When Sc2AlGaO6 (space group R3) is calculated with GGA-PBEsol, the ΔEf is -3.06 eV per atom.